When PbGe₂Te₃ (space group Immm) is calculated with r²SCAN, the density is 6.917 g/cm³, the mean distance to the nearest neighbour is 3.003 Å, the lattice constant a is 4.337 Å, the lattice constant b is 6.189 Å, the lattice constant c is 13.15 Å and the mean distance from the Pb site to its 6 nearest neighbours is 3.183 Å. When fluorite-type PtGa₂ is calculated with PBEsol (remark: doubtful), the density is 10.71 g/cm³. We ran PBEsol on LiZn4PBi2 (space group P4/mmm) and found that its density is 5.620 g/cm³, its mean distance to the nearest neighbour is 2.616 Å, its lattice constant a is 4.272 Å, its lattice constant c is 11.61 Å and its mean distance from the Zn site to its 2 nearest neighbours is 2.555 Å. We ran PBEsol on Hf2VC3 (space group P-3m1) and found that its density is 11.15 g/cm³, its mean distance to the nearest neighbour is 2.207 Å, its lattice constant a is 3.154 Å, its lattice constant c is 7.679 Å and its mean distance from the V site to its 6 nearest neighbours is 2.146 Å. We ran PBEsol on ordered Hf₀.₅Ti₀.₅O₂ (space group P2₁2₁2) and found that its density is 7.206 g/cm³, its mean distance to the nearest neighbour is 1.953 Å, its lattice constant a is 4.699 Å, its lattice constant b is 5.071 Å, its lattice constant c is 5.616 Å and its shortest distance from Ti to another atom is 1.892 Å. In the lab, Hf0.5Ti0.5O2 (Pbcn) shows a density of 7.21 g/cm³. When ZrCoP (space group F-43m) is calculated with PBEsol, the density is 6.708 g/cm³, the mean distance to the nearest neighbour is 2.442 Å, the lattice constant a is 5.639 Å and the mean distance from the P site to its 4 nearest neighbours is 2.442 Å. When FeVAs₂ (space group P-3m1) is calculated with PBEsol, the density is 7.442 g/cm³, the mean distance to the nearest neighbour is 2.408 Å, the lattice constant a is 3.328 Å, the lattice constant c is 5.968 Å and the mean distance from the Fe site to its 6 nearest neighbours is 2.382 Å. When In₄CN₃ (space group Pm-3m) is calculated with PBEsol, the density is 8.371 g/cm³, the mean distance to the nearest neighbour is 2.335 Å, the lattice constant a is 4.670 Å and the mean distance from the In site to its 6 nearest neighbours is 2.335 Å. When HfZr₂SiN₄ (space group Pmm2) is calculated with r²SCAN, the density is 8.372 g/cm³, the mean distance to the nearest neighbour is 2.111 Å, the lattice constant a is 3.006 Å, the lattice constant b is 4.493 Å, the lattice constant c is 6.536 Å and the mean distance from the Si site to its 6 nearest neighbours is 2.062 Å. We ran PBEsol on Li₂NaPb (space group Fm-3m) and found that its density is 4.840 g/cm³, its mean distance to the nearest neighbour is 3.007 Å, its lattice constant a is 6.945 Å and its mean distance from the Na site to its 8 nearest neighbours is 3.007 Å. We ran PBEsol on ordered Ge₀.₂Si₀.₈C (space group I-4) and found that its density is 3.823 g/cm³, its mean distance to the nearest neighbour is 1.895 Å, its lattice constant a is 6.955 Å, its lattice constant c is 4.400 Å and its mean distance from the Ge site to its 4 nearest neighbours is 1.972 Å. When HfO₂ (space group Pbcn) is calculated with r²SCAN, the density is 9.508 g/cm³, the mean distance to the nearest neighbour is 2.036 Å, the lattice constant a is 4.903 Å, the lattice constant b is 5.742 Å, the lattice constant c is 5.223 Å and the mean distance from the Hf site to its 6 nearest neighbours is 2.095 Å. Experimentally, HfO2 (phase not stated) has a density of 10.2 g/cm³. We ran PBE+D3(BJ) on BiSbTe₃ (space group Cm) and found that its density is 7.462 g/cm³, its mean distance to the nearest neighbour is 2.943 Å, its lattice constant a is 15.37 Å, its lattice constant b is 4.278 Å, its lattice constant c is 9.684 Å and its β of the conventional cell is 94.12 °. When GaNbTe₄ (space group P2/m) is calculated with PBE+D3(BJ), the density is 6.910 g/cm³, the mean distance to the nearest neighbour is 2.795 Å, the lattice constant a is 6.447 Å, the lattice constant b is 3.453 Å, the lattice constant c is 7.288 Å and the β of the conventional cell is 94.41 °. When Ni₃Fe (space group Pmmn) is calculated with PBEsol, the density is 9.111 g/cm³, the mean distance to the nearest neighbour is 2.450 Å, the lattice constant a is 3.996 Å, the lattice constant b is 4.936 Å, the lattice constant c is 4.286 Å and the shortest distance from Ni to another atom is 2.447 Å. When CrFe3O6 (space group R3) is calculated with PBE, the density is 5.216 g/cm³, the mean distance to the nearest neighbour is 1.942 Å, the lattice constant a is 5.003 Å, the lattice constant c is 13.90 Å and the mean distance from the Cr site to its 6 nearest neighbours is 1.987 Å. When 3C-SiC (space group F-43m) (biaxially strained by +1% in the (001) plane) is calculated with PBEsol, the density is 3.175 g/cm³, the mean distance to the nearest neighbour is 1.896 Å, the shortest distance from Si to its first shell of neighbours is 1.896 Å, the longest distance from Si to its first shell of neighbours is 1.896 Å and the strain normal to the (001) plane is -0.714 %. In the lab, unstrained SiC (β, cubic, F-43m) shows a density of 3.21 g/cm³ (theoretical). We ran PBEsol on Ni₄Mg₃Si₃ (space group Pm) and found that its density is 4.653 g/cm³, its mean distance to the nearest neighbour is 2.377 Å, its lattice constant a is 5.304 Å, its lattice constant b is 3.887 Å, its lattice constant c is 6.783 Å and its β of the conventional cell is 90.04 °. We ran PBE on MgO (space group Fm-3m) and found that its density is 3.478 g/cm³, its mean distance to the nearest neighbour is 2.127 Å, its lattice constant a is 4.254 Å and its mean distance from the O site to its 6 nearest neighbours is 2.127 Å. Experiment gives it a density of 3.56 g/cm³ (periclase) and a = 4.2 Å (periclase, fully sintered). When K₂AgGaCl₆ (space group Fm-3m) is calculated with PBEsol, the density is 3.121 g/cm³, the mean distance to the nearest neighbour is 2.633 Å, the lattice constant a is 9.990 Å and the mean distance from the Ag site to its 6 nearest neighbours is 2.617 Å. When Mg6SnSb (space group Amm2) is calculated with PBEsol, the density is 3.491 g/cm³, the mean distance to the nearest neighbour is 3.054 Å, the lattice constant a is 5.270 Å, the lattice constant b is 6.128 Å, the lattice constant c is 11.38 Å and the mean distance from the Sb site to its 8 nearest neighbours is 3.068 Å. When Ge7C (space group Amm2) is calculated with r²SCAN, the density is 5.405 g/cm³, the mean distance to the nearest neighbour is 2.241 Å, the lattice constant a is 3.834 Å, the lattice constant b is 7.668 Å, the lattice constant c is 10.88 Å and the mean distance from the C site to its 4 nearest neighbours is 2.164 Å. We ran r²SCAN on GeS (space group F-43m) and found that its density is 3.150 g/cm³, its mean distance to the nearest neighbour is 2.617 Å, its lattice constant a is 6.044 Å and its shortest distance from Ge to another atom is 2.617 Å. As measured, GeS (amorphous) has a density of 3.31 g/cm³ (red-brown form, specific gravity). When Ge₂Al₂S₅ (space group P-3m1) is calculated with rVV10, the density is 3.365 g/cm³, the mean distance to the nearest neighbour is 2.545 Å, the lattice constant a is 3.664 Å, the lattice constant c is 15.26 Å and the mean distance from the S site to its first shell of neighbours is 2.613 Å. We ran r²SCAN on Zn6SSe5 (space group R3) and found that its density is 5.107 g/cm³, its mean distance to the nearest neighbour is 2.404 Å, its lattice constant a is 6.870 Å, its lattice constant c is 19.55 Å and its mean distance from the Zn site to its 4 nearest neighbours is 2.435 Å. When WMo₂N₃ (space group C2/m) (ordered C2/m structure with 33% unlike-atom pairs) is calculated with r²SCAN, the density is 11.51 g/cm³, the mean distance to the nearest neighbour is 2.167 Å, the lattice constant a is 12.46 Å, the lattice constant b is 2.847 Å, the lattice constant c is 7.555 Å and the β of the conventional cell is 115.9 °. When CoAg (space group P6₃/mmc) ((11-20)-layered antiferromagnetic order) is calculated with PBE, the density is 9.519 g/cm³ and the mean distance to the nearest neighbour is 2.658 Å. When cubic CsSrBr₃ is calculated with PBEsol, the density is 3.716 g/cm³, the mean distance to the nearest neighbour is 3.196 Å, the lattice constant a is 5.903 Å and the mean distance from the Sr site to its 6 nearest neighbours is 2.951 Å. We ran PBE+D3(BJ) on TiHf₃Se₄Te₄ (space group P3m1) and found that its density is 7.649 g/cm³, its mean distance to the nearest neighbour is 2.722 Å, its lattice constant a is 3.745 Å, its lattice constant c is 25.20 Å and its mean distance from the Hf site to its 6 nearest neighbours is 2.734 Å. When Cs₂NaFeF₆ (space group Fm-3m) (biaxially strained by -4.5% in the (001) plane) is calculated with PBEsol, the density is 4.810 g/cm³, the mean distance to the nearest neighbour is 2.180 Å, the shortest distance from F to its first shell of neighbours is 1.943 Å, the longest distance from F to its first shell of neighbours is 1.982 Å and the strain normal to the (001) plane is 5.456 %. We ran PBE on LuAlO₃ (space group R3c) and found that its density is 8.049 g/cm³, its mean distance to the nearest neighbour is 1.949 Å, its lattice constant a is 5.235 Å, its lattice constant c is 13.04 Å and its shortest distance from Al to another atom is 1.890 Å. Experimentally, LuAlO3 (perovskite, Pnma) has a density of 8.34 g/cm³ (single crystal). When Na₂S (space group P6₃/mmc) is calculated with PBEsol, the density is 2.159 g/cm³, the mean distance to the nearest neighbour is 2.824 Å, the lattice constant a is 4.632 Å, the lattice constant c is 6.462 Å and the mean distance from the Na site to its first shell of neighbours is 3.057 Å. As measured, Na2S (cubic, Fm-3m) has a density of 1.856 g/cm³ (287 K).